{"compound": "rhombohedral Ba3Si2GeO9", "space_group": "R-3m, #166", "method": "GGA-PBEsol", "formation energy [eV/atom]": -2.69}